Computed values

ZrO2:Be (Pca2₁, 3.12% cation-site substitution, 1.56% of O sites vacant for charge balance), (111) film at 0% biaxial strain, one quasi-random Zr31BeO63 cell, lowest unconstrained path found for polarization reversal in 32 formula units | HSE06 on r2SCAN+rVV10 geometries | calculated energy band gap (at the transition state) 5.6 eV
clean (11-20) surface of InN, reaction Ga(CH3)3(g) → Ga(CH3)2* + CH3* (dissociative adsorption; Ga(CH3)2 goes to the N atom and CH3 to the In atom) at two bonded surface atoms (bare In and bare N), 1.40 nm² cell | RPBE//r2SCAN+rVV10 (remark: r2SCAN+rVV10 missed its lab check on barriers; a barrierless path may exist) | transition-state energy relative to the adsorbed state 0.07 eV | ΔE_TS with reactants at infinite separation as reference -0.28 eV | reverse barrier 0.50 eV
monoclinic HfO2 (space group P21/c), Ti on Hf's site next to interstitial O, charge +1, spin 1/2, about C1 symmetry, nucleus: Hf with 8 O at 2.04 to 2.75 Å, 2.75 Å from the atom with the most spin | DFT-HSE06 | ∫(ρ↑ − ρ↓) dV over the atom's Voronoi cell -0.004 electrons | p-projected spin magnetization within the atom's PAW sphere 0.001 electrons | N_d↑ − N_d↓ in the atom's PAW sphere -0.005 electrons
t-phase Hf0.25Zr0.75O2 (P42/nmc) with 12.5% Al (cation-site basis) and 3.12% compensating O vacancies (O-site basis), stress-free, one quasi-random Zr21Hf7Al4O62 cell | DFT-r2SCAN (remark: not checked against measurements; the tetragonal cell is distorted, and is tetragonal only on average) | shortest pseudocubic lattice parameter 5.051 Å | middle pseudocubic lattice parameter 5.080 Å | largest of the three pseudocubic cell lengths 5.162 Å
ligand-loss step Ru(cyclo[CCHCHCHCHCH])(ad) → cyclo[CCHCHCHCHCH](ad) + Ru(ad) on the Al/Ru-terminated (110) facet of RuAl | optB88-vdW//rev-vdW-DF2 (remark: this method puts whole depositions too far uphill; an adsorbate's ring lies on the surface, and has nearly left its metal) | reaction energy for separately adsorbed reactants and products 1.03 eV
germanium-silicon bond oxidation by an aqueous etchant of H2O2 plus HCl in the GeH2(OH)-SiH3 cluster used to model SiGe, 3 further explicit waters, etchant at 1 mol/L, its parts already together, multistep oxidation | PBE0-D3(BJ)/SMD//B3LYP-D4 (remark: this method missed its lab check) | ΔG(separated reactants → reactant complex) at 25 °C 8.3 kJ/mol | ΔG(IM1) vs. separated reactants (bond intact, 25 °C) 63.6 kJ/mol | G(INT2) − G(separated reactants) at 25 °C (bond cleaved, no new bond in its place) 59.4 kJ/mol | Gibbs energy of the third transition state relative to the separated reactants (Ge-O forms, O-O breaks and H transfer, 25 °C) 87.5 kJ/mol | ΔG of the product complex vs. separated reactants (25 °C) -431.4 kJ/mol
tetragonal W2N (space group I4_1/amd) | PBEsol + non-self-consistent spin-orbit coupling on rescaled r2SCAN geometries | bulk density of states at the Fermi energy 0.569 states/(eV atom)
amorphous SiO2 between W(110) electrodes with 1.8 more O per nm², O atom (bonded to 2 Si at 1.61 to 1.67 Å with an angle of 126°; 2.4 Å from the defect's centre; 3.4 Å into the amorphous SiO2 from the electrode's outer plane) at an O vacancy (1.7 Å into the amorphous SiO2 from the electrode's outer plane) in a stack | r2SCAN ΔSCF (remark: atoms' shifts narrowly missed their lab check; one small model of the interface; the stack has a lower, rebuilt form; the shift's zero is unsure by a few tenths of an eV) | ΔBE(O 1s) vs. the defect-free a-SiO2 average at 3–5.5 Å from the metal -0.72 eV
bare anatase TiO2(101), ordered monolayer of the carboxylic acid C7H5F9O2 (R-COOH → RCOO* + H*, R = 1H,1H,2H,2H-perfluorohexyl, H* on a surface anion) | BEEF-vdW on rev-vdW-DF2 geometries (remark: this kind of calculation missed its lab check) | most favourable monolayer density in terms of energy per molecule (of 2.07, 2.58 and 3.45) 2.58 molecules/nm²
Ni(acac)2/O2 thermal ALD of Ni on the Ni(111) substrate with an extra CH3OH step ending each cycle, doses: 10 Pa for 2 s then 100 Pa for 10 s then 100 Pa for 10 s, with 5 s purges, acac: acetylacetonate | a mean-field microkinetic model on rev-vdW-DF2 (worse than guessing on published processes) (remark: this model missed its lab check; may miss an oxide, with no Hubbard U; the model has no sink for the precursor's carbon, so any that stays limits growth; saturation is unsure, as dense layers rebuild the surface; no growth of Ni; that may be false, as this functional puts deposition too far uphill) | net Ni atom uptake per ALD cycle at 200 °C 0.064 atoms/nm²
reaction Ti(CH3CH(CH3)O)2* → Ti(CH3CH(CH3)O)(CH3C(CH3)O)* + H* on Si/Ti-terminated C54-TiSi2(131) (axes a < b < c) | harmonic transition-state theory on r2SCAN+rVV10//rev-vdW-DF2 (remark: the same calculation in rev-vdW-DF2 missed its lab check on barriers; the barrier may be too low, as DFT didn't follow the whole path) | base-10 logarithm of the forward reaction rate constant in s⁻¹ at 200 °C 3.7 | base-10 logarithm of the forward reaction rate constant in s⁻¹ at 300 °C 5.2 | base-10 logarithm of the forward reaction rate constant in s⁻¹ at 400 °C 6.3 | log₁₀(k_−1/s⁻¹), reverse step, per site with θ = 1 for each reacting adsorbate, T = 300 °C 8.3
cubic AlCo (space group Pm-3m), diffusion of interstitial phosphorus | r2SCAN+rVV10 on rescaled r2SCAN geometries (remark: not checked against measurements; run without spin, though r2SCAN would give the crystal moments; the small cell strains the interstitial, raising its energy; the small cell strains the saddle, raising its energy) | E_m (3D diffusion, without ZPE) 0.20 eV | 3D diffusion barrier with r2SCAN zero-point correction 0.18 eV
reaction Co(tmeda)(C2H4)Cl* → Co(tmeda)Cl* + C2H4* on Co(0001), tmeda: tetramethylethylenediamine | harmonic transition-state theory on r2SCAN+rVV10//rev-vdW-DF2 (remark: the same calculation in rev-vdW-DF2 missed its lab check on barriers; a pose with a barely broken bond is lower; its magnetic state may differ from rev-vdW-DF2's; only an estimate, as no saddle converged) | log₁₀(k_−1/s⁻¹), reverse step, per site with θ = 1 for each reacting adsorbate, T = 300 °C 7.9
interstitial F in amorphous InGaZnO4 (cooled at 270 K/ps) | HSE06 (relaxed in HSE06) (remark: a learned potential made the glass; not checked against measurements; a lower hop is often missed; one hop doesn't show how mobile it is) | site-to-site standard deviation of the lowest single-hop migration barrier of F in charge state -1 0.54 eV
cubic Ta (space group Im-3m), mixed 1/2⟨111⟩ dislocation (character angle 71°) with an C interstitial, Burgers vector 1/2⟨111⟩, line along ⟨111⟩, glide plane (110), one defect per 8.5 Å of line | DFT-PBEsol | d_NN(C) in the bulk 2.04 Å | net charge on the carbon atom from Löwdin population analysis, in the bulk -0.65 e
hydroxylated α-Al2O3(0001) slab bearing 15.3 bridging OH per square nanometer of surface, band of the antisymmetric Mo-Cl stretch of Cl bonded to Mo (2 modes per cell) at the reacting site before the step O-MoCl4* + H2O → O-MoCl3(OH)* + HCl (earlier: MoCl5 binds at O-H and loses Cl as HCl), 1.4 nm² cell | rev-vdW-DF2 | average interatomic distance in the bonds that stretch 2.335 Å
dimerized Ge(100)-(2×1), θ(H) = 1 ML, one H on every dimer atom, reaction Ge-H* + Ti(NMe2)4 → Ge-Ti(NMe2)3* + HNMe2 (ligand exchange on a hydrogen-ended surface), 1.28 nm² cell | r2SCAN+rVV10 (remark: not checked against measurements; a lower path may exist) | transition-state energy relative to the adsorbed state 0.29 eV | ΔE_TS with reactants at infinite separation as reference -0.37 eV | activation energy of the reverse reaction starting from the adsorbed products 0.34 eV | effective energy barrier including the desorption step (largest climb from any state to any later state) 0.29 eV
the gas-phase reaction ScCl3(py) → ScCl3 + pyridine, py: pyridine | a collision-limit estimate on ωB97M(2)//PBE0-D3(BJ) (remark: not checked against measurements) | log10 of the upper-bound first-order rate constant (s⁻¹) in the high-pressure limit at 200 °C -1.1 | log10 of the upper-bound first-order rate constant (s⁻¹) in the high-pressure limit at 300 °C 2.2 | log10 of the upper-bound first-order rate constant (s⁻¹) in the high-pressure limit at 400 °C 4.6
aqueous cleavage of the Si-P bond of Si(OH)3-PH2 (a cluster model of phosphorus-doped silicon) by HF, 3 further explicit waters, etchant at 1 mol/L, associative path | ωB97M-V/SMD//B3LYP-D4 (remark: this method missed its lab check) | ΔE_elec of the reactant complex vs. separated reactants -35.0 kJ/mol | E_el(TS1) − E_el(separated reactants) for Si–F bond formation with 2 H transfers -3.9 kJ/mol | electronic energy ΔE of the addition intermediate referenced to the free reactants -34.9 kJ/mol | electronic energy of TS2 (Si-P bond cleavage and H transfer) relative to the separated reactants -3.9 kJ/mol | E_elec(PC) rel. to isolated reactants -133.8 kJ/mol
reaction Ti(N(CH3)2)2Cl2* → Ti(CH3NCH2)(N(CH3)2)Cl2* + H* on Al-terminated γ-TiAl(110) precovered with 7.3 Cl per nm², 1.37 nm² cell | optB88-vdW//rev-vdW-DF2 (remark: the same calculation in rev-vdW-DF2 missed its lab check on clean surfaces' barriers; the surface itself rearranges; the layer rearranges into a lower form than its reference; the layer has a lower arrangement that the search missed; the barrier may be too high, as the path starts above the reactants' lowest state; counts from the reactant's rearranged layer; the top may be too high, as its layer is in a higher form than the reactant's; the search may have missed a lower arrangement of the layer; may include a further rebuilding of the surface; the layer is metastable; the barrier may be too low, as DFT didn't follow the whole path) | activation energy from the adsorbed reactant 1.13 eV
amorphous gallium-zinc oxide (2:1 Ga:Zn), Ga atom (neighbours O at 1.86, 1.86 and 1.92 Å; nearest metal Zn at 2.69 Å; 3.05 Å from the defect) with the most spin in its sphere at an O vacancy holding one H (charge 0; as H on metal; the missing O was bonded to 3 Ga; nearest metals Ga at 2.2 Å, Ga at 2.3 Å, Ga at 2.4 Å, Ga at 2.7 Å and Zn at 3.0 Å) | DFT-r2SCAN (remark: a learned potential made the glass; this form is never the stable one in HSE06) | s-orbital spin population in the atom's PAW sphere 0.148 electrons | p-projected spin density integrated over the atomic PAW sphere 0.114 electrons | d component of the site-projected spin magnetisation (PAW sphere) 0.002 electrons
MFM capacitor at V = 0 (film: Pca21 ZrO2 (001), both electrodes: WN (0001) with N termination), 8 cation planes thick, NiAs-type WN strained to fit the film, abrupt single-domain model, polarization counted from cubic fluorite | TASK on r2SCAN+rVV10 geometries (remark: the same calculation in r2SCAN+rVV10 missed its lab check; the electrode is strained by up to 6.8%; an electrode reconstructed; includes any change in the interface's bonding) | n-type SBH difference between polarization states (away from minus toward the electrode) -2.26 eV
Al7BN8 (space group Cm), Ir on B's site, an ordered alloy | r2SCAN with HSE06 band edges (remark: spin-orbit coupling matters here, and is left out; less sure for a partly filled d or f shell; a charge may not be stable; an unsure finite-size correction; the carriers may be the host's own; the host's gap may be too narrow) | ε(3-/4-) − E_v 4.94 eV | E_c − ε(3-/4-) 0.14 eV
HF cleavage of Si-C in SiF3-CF3(aq), a cluster model of a low-κ film as made or after plasma, 3 further explicit waters, etchant at 1 mol/L, associative path | ωB97M-V/C-PCM//B3LYP-D4 (remark: this method missed its lab check; the change with temperature is unreliable) | log₁₀(k_TST/s⁻¹) per bond (80 °C, [etchant] = 1 M) -2.9
4H-SiC (space group P6_3mc), (Ti_Si + As_Si) complex, 4H polytype, charge 0, spin 1/2, on the hexagonal site of Si and the quasi-cubic site of Si, about Cs symmetry, nucleus: Ti with 4 C at 2.01 to 2.13 Å, part of the defect and with the most spin | DD-PBE0 on HSE06 geometries (remark: not checked against measurements) | ⁴⁷Ti quadrupolar coupling constant -28.8 MHz
amorphous SiO2 with a monoclinic HfO2(001) overlayer, Hf atom (bonded to 6 O at 1.91 to 2.20 Å; 6.0 Å from the defect's centre; 1.7 Å into the monoclinic HfO2 from the interface) at interstitial H (charge -1; 4.2 Å into the monoclinic HfO2 from the interface) in a stack | PBEsol ΔSCF on HSE06 geometries (remark: atoms' shifts narrowly missed their lab check; one small model of the interface; the frozen core made Hf's shifts 21% too large in test molecules) | Hf 4f core-level shift relative to the mean binding energy inside the defect-free monoclinic HfO2 -0.43 eV | initial-state term of ΔE_B(Hf 4f) relative to the mean E_B inside defect-free monoclinic HfO2 -0.61 eV | final-state contribution to the Hf 4f core-level shift relative to the average line inside defect-free monoclinic HfO2 0.18 eV
the gas-phase oxidative addition RhCl3 + SiHCl3 → RhH(SiCl3)Cl3 | PBE0-D3(BJ)//ωB97X-D3(BJ) (remark: the same calculation in ωB97M-V missed its lab check on transition metals' reaction enthalpies; a ground state's spin is unsure; a species has a lower, rearranged form; the bond is only partly broken in the product) | enthalpy change from reactants to products at 298 K -65.5 kJ/mol
cubic diamond (C), (S_C + N_C) complex, charge +2, spin 1/2, about C3v symmetry, nucleus: C with 4 C at 1.53 to 1.55 Å, 3.17 Å from the atom with the most spin, mean of 6 alike | DD-PBE0 on HSE06 geometries | isotropic ¹³C hyperfine coupling constant 6.76 MHz | ¹³C anisotropic hyperfine parameter b (A∥ = a + 2b) 0.83 MHz | ∫(ρ↑ − ρ↓) dV over the atom's Voronoi cell 0.005 electrons
In-Ga-Zn oxide (amorphous, 1:1:2 metal atomic ratio), O atom (bonded to 2 In, 1 Ga and 1 Zn; 3.30 Å from the defect) at an O vacancy holding one H (charge +1; as H on metal; the missing O was bonded to 1 In and 2 Zn; nearest metals Zn at 1.9 Å, Zn at 1.9 Å, In at 2.8 Å, Ga at 3.2 Å and Ga at 3.4 Å) | HSE06 on r2SCAN geometries (remark: such values missed their lab check; a learned potential made the glass) | ¹⁷O quadrupole coupling constant (C_Q) -2.44 MHz
zinc-blende GaAs, Rh_i, net spin 2 μB at charge +1 and 1 μB at charge 0 | DD-r2SCAN (remark: such values missed their lab check) | luminescence band width at 0 K for capture of an electron by the defect with charge +1 0.08 eV | PL band width W(0 K) for hole capture by the 0 state 0.13 eV
amorphous gallium-zinc oxide (1:5 Ga:Zn), O atom (neighbours Zn at 1.83 Å (which has 3 O), Zn at 1.89 Å (5 O), Zn at 1.94 Å (4 O); 3.22 Å from the defect) at an O vacancy (charge +2; the missing O was bonded to 4 Zn; nearest metals Zn at 2.3 Å, Zn at 2.7 Å, Zn at 2.8 Å, Zn at 3.4 Å and Zn at 3.7 Å), 1 eV broadening, energy scale calibrated to ZnO's measured peak | LAK with a full core hole on r2SCAN geometries (remark: not checked against measurements; a learned potential made the glass) | O K-edge XANES peak height (absolute cross section, peak 1 of 3) 0.86 Mb | maximum cross-section σ_max of O K-edge absorption peak 2 of 3 0.53 Mb | photoabsorption cross-section σ at the 3rd of 3 O K-edge peaks 0.41 Mb
reaction Hf(N(CH3)2)2(NH3)(Cp)* → Hf(HN(CH3)2)(N(CH3)2)(NH2)(Cp)* on Hf/N-terminated HfN(100) | optB88-vdW//rev-vdW-DF2 (remark: this method puts whole depositions too far uphill) | reaction energy for separately adsorbed reactants and products -0.52 eV